DFT results

Ru2Al3 [I4/mmm], In substituting for Al (next to 9 Al and 5 Ru), 1 in 27 | r²SCAN | cell length a 3.083 Å | c-axis length 14.40 Å | avg. dopant–NN distance (14 neighbors) 2.826 Å | atomic volume change ΔΩ/Ω0 1.194 %
Zr₈C₃N₅ [Cm, No. 8] | GGA-PBEsol | cell length a 10.79 Å | b 3.254 Å | c-axis length 11.25 Å
CdY₂S₄ [I4₁/amd, No. 141] | r²SCAN | cell length a 7.955 Å | c-axis length 11.25 Å
NiCoSi₄ [C2/m, No. 12] | DFT-LDA | cell length a 6.500 Å | b 3.747 Å | c-axis length 6.508 Å | ρ 5.112 g/cm3 | average nearest-neighbor distance ⟨dNN⟩ 2.279 Å | average distance d_avg from Co to the 8 nearest atoms 2.281 Å
AgGaTe₂ (silver gallium telluride) [I4̄2d, No. 122], Zn_{Ag} defect, sublattice concentration 1/8 | r²SCAN | cell length a 6.350 Å | c-axis length 12.20 Å | avg. dopant–NN distance (4 neighbors) 2.683 Å | atomic volume change ΔΩ/Ω0 0.297 %
Ti₄ZrHfN₆ [C2/m, No. 12], C_{N} defect (next to 1 Hf, 3 Ti and 2 Zr), 8.33% C doping | r²SCAN | cell length a 15.94 Å | b 3.090 Å | c-axis length 5.357 Å | avg. dopant–NN distance (6 neighbors) 2.182 Å | atomic volume change ΔΩ/Ω0 0.634 %
chalcopyrite copper gallium sulfide, Hg_{Ga} defect, 25% Hg doping | GGA-PBEsol | cell length a 5.313 Å | c-axis length 10.70 Å | avg. dopant–NN distance (4 neighbors) 2.489 Å | atomic volume change ΔΩ/Ω0 3.300 %
vacancy-ordered double perovskite rubidium hexabromostannate, Ba_{Rb} defect, sublattice concentration 1/8 | r²SCAN | cell length a 10.71 Å | avg. dopant–NN distance (12 neighbors) 3.653 Å | atomic volume change ΔΩ/Ω0 -1.310 %